DFT results

compound & symmetry & measured & method & calculated E$_{g}$^dir [eV] \\
\hline
Y2O3 & R-3c & Y2O3 (Ia-3): band gap = 5.6 eV (approximate value) & HSE & 6.127 \\